{"formula": "InGaZnO₄ (amorphous, low density, 5.53 g/cm³)", "case": "In atom (bonded to 5 O; 2.80 Å from the defect) at interstitial H (charge -1; as a hydroxyl; nearest metals In at 2.5 Å, Ga at 2.6 Å, In at 2.8 Å, In at 2.8 Å and Zn at 2.9 Å)", "xc": "DFT-r2SCAN", "remark": "not checked against measurements; a learned potential made the glass; it may ionize in a larger cell; metals trap two of the electrons, and in HSE06 such forms are almost never as stable as charge +1; without the cell's charged background, about 0.2 eV higher per unit of positive charge; with the core hole its sign may differ", "ΔE_B(In 1s, initial state) with respect to the pristine-film In average [eV]": 0.03, "initial-state In 1s core-level binding energy shift relative to the same atom in the defect-free structure [eV]": -0.10}